## polar orthorhombic (Pca21) ZrO2 with Sc on 3.12% of the cation sites and F on 1.56% of the anion sites, stress-free, one quasi-random Zr31ScO63F cell
r2SCAN+rVV10 results
ECN(F): 2.9
average length of bonds to F: 2.218 Å

## the reaction MoF2* + H* → MoF* + HF* on Si-terminated Mo3Si(110)
rev-vdW-DF2 results
remark: this method missed its lab check; the saddle is only one stage's, and another may be higher; DFT didn't follow the whole path
energy barrier measured from the isolated adsorbed reactants: 1.25 eV

## gaseous TeO2, name: tellurium dioxide
ωB97X-D3(BJ) results
ω_harm (mode 1 of 3, numbered by increasing wavenumber): 306 cm-1
ω_harm (mode 2 of 3, numbered by increasing wavenumber): 937 cm-1
ω_harm (mode 3 of 3, numbered by increasing wavenumber): 947 cm-1

## wurtzite Al0.67Sc0.33N with Ca on 8.33% of the cation sites and Hf on 8.33% of the cation sites, stress-free, one quasi-random Al24Sc16Hf4Ca4N48 cell, single domain
PBEsol results
remark: the same calculation in r2SCAN+rVV10 missed its lab check; uncertain, as one strain is very soft; functionals disagree widely
piezo coefficient d33: 130.3 pm/V

## polar orthorhombic (Pca21) HfO2 with Sn on 6.25% of the cation sites, stress-free, one quasi-random Hf30Sn2O64 cell, single domain, axis 1 the long one and 3 along the polarization as counted from fluorite
HSE06 results
remark: not checked against measurements
piezo coefficient d33: -2.7 pm/V
piezo coefficient d31: -7.8 pm/V
piezo coefficient d32: -1.2 pm/V
piezo coefficient d15: -5.8 pm/V
piezo coefficient d24: 4.3 pm/V
effective piezoelectric coefficient d33,f of a clamped film along c: -4.45 pm/V

## SnPtY (space group Pnma, no. 62), structure optimized with r2SCAN, axes chosen so that c > a > b
r2SCAN with spin–orbit coupling results
ballistic-limit conductance per cross-sectional area, current crossing the (001) plane: 0.291 ×10¹⁵ S/m²
ballistic-limit conductance per cross-sectional area, current crossing the (100) plane: 0.302 ×10¹⁵ S/m²
ballistic-limit conductance per cross-sectional area, current crossing the (010) plane: 0.505 ×10¹⁵ S/m²
ballistic-limit conductance per cross-sectional area, current crossing the (110) plane: 0.451 ×10¹⁵ S/m²
ballistic-limit conductance per cross-sectional area, current crossing the (101) plane: 0.298 ×10¹⁵ S/m²
ballistic-limit conductance per cross-sectional area, current crossing the (011) plane: 0.466 ×10¹⁵ S/m²

## (110)-oriented W with a (2×1) superstructure of O in threefold hollows (one O per two surface W atoms), (dimethylamino)trimethylsilane adsorbed, supercell area of 1.13 nm²
r2SCAN+rVV10 results
remark: not checked against measurements
molecular adsorption energy (negative if bound): -0.85 eV

## SiC (space group P6_3mc, no. 186), substitutional Ti on the Si site at the (3,1) single Shockley stacking fault on the (0001) plane, 4H, Zhdanov sequence towards the Si face, q = 0
HSE06 on r2SCAN geometries (VASP) results
remark: not checked against measurements
E_seg (site nearest the SF plane vs. bulk k site, negative = bound): 0.093 eV
segregation energy at the most favorable site near the fault (relative to the bulk cubic site, negative if bound): -0.015 eV

## amorphous SiO2 with 4.1 OH/nm², reaction [C4H9O3P]H* + Ru(EtCp)(dmpd) → [C4H9O3P]Ru(EtCp)* + Hdmpd (Ru(EtCp)(dmpd) = (2,4-dimethylpentadienyl)(ethylcyclopentadienyl)ruthenium) at a full inhibitor layer of butylphosphonic acid (bound by BuPO3H2 + OH* → PC4H10O3* + H2O; 3.4 per nm²), supercell area of 1.45 nm²
rev-vdW-DF2//r2SCAN+rVV10 results
remark: not checked against measurements; a higher saddle may lie on the way; an unconfirmed saddle; one patch of a glass that a learned potential made; the slab has a lower form
apparent activation energy relative to the separated reactants: 0.95 eV
activation barrier from the adsorbed state: 1.78 eV

## the gas-phase dissociative ionization e⁻ + VOBr3 → VOBr2 + Br⁺ + 2 e⁻
CCSD(T)//ωB97X-D3(BJ) results
remark: not checked against measurements; some of this molecule's thresholds have a large triples correction
thermodynamic threshold (T = 0 K): 14.55 eV

## cyclo[CH2CH2CH2CH2CH2CH2CH2CH]_ads → cyclo[CH2CH2CH2CH2CH2CH2CHCH]_ads + H_ads at the iridium (211) surface
r2SCAN+rVV10//rev-vdW-DF2 results
remark: the same calculation in rev-vdW-DF2 missed its lab check
activation barrier relative to the adsorbed reactant: 0.34 eV

## B-doped m-HfO2 (P21/c), 12.5 cat% B, with 3.12% compensating O vacancies, fully relaxed, single Hf28B4O62 SQS
r2SCAN+rVV10 results
tr(ε^S)/3 (static, relative): 15.3
lowest principal static κ at fixed strain: 13.4
intermediate principal static dielectric constant (strain-clamped): 15.6
largest principal static dielectric constant at fixed strain: 16.9

## amorphous InGaZnO_x (In/Ga/Zn molar ratio 4/2/3), O atom (bonded to 1 In, 1 Ga and 1 Zn; 3.20 Å from the defect) at interstitial H (charge +1; as a hydroxyl; nearest metals Zn at 2.4 Å, Zn at 2.5 Å, Zn at 2.6 Å, In at 2.8 Å and In at 3.6 Å)
LAK on r2SCAN geometries results
remark: such values missed their lab check; a learned potential made the glass; includes a lasting rearrangement of the glass
electric quadrupole coupling constant C_Q of the O-17 nucleus: 3.29 MHz

## Pca2_1 Hf0.5Zr0.5O2 (011) slab in vacuum (8 cation layers), polar axis c, Hf and Zr in alternate planes, at -1.5% biaxial strain, bare, faces named by its polarization as cut
PBEsol on r2SCAN+rVV10 geometries results
remark: not checked against measurements; the film left that phase as it relaxed, and what it became depends on the search
(E_slab − N·E_bulk)/(2A), with E_bulk at the same strain as the slab: 1.230 J m-2
relative energy (unstrained monoclinic P21/c bulk taken as zero): 418.9 meV per cation
E_vac at the face with positive polarisation charge referenced to E_vac at the face with negative polarisation charge: 0.00 eV

## gaseous SiHMe2, name: hydridodimethylsilicon
ωB97M-V without VV10//ωB97X-D3(BJ) results
electric dipole moment: 0.85 D

## amorphous InGaZnO4 with a low mass density of 4.75 g cm⁻³, O atom (neighbours Ga at 1.85 Å (which has 4 O), Ga at 1.89 Å (3 O), In at 2.21 Å (5 O), In at 2.58 Å (5 O); 3.02 Å from the defect) at interstitial H (charge -1; as H on metal; nearest metals Ga at 1.5 Å, Ga at 3.2 Å and In at 4.0 Å)
r2SCAN results
remark: such values missed their lab check; a learned potential made the glass; usually not the lowest form at this charge; the sign means little, as η is near 1
electric quadrupole coupling constant C_Q of the O-17 nucleus: -3.24 MHz
η (EFG): 0.94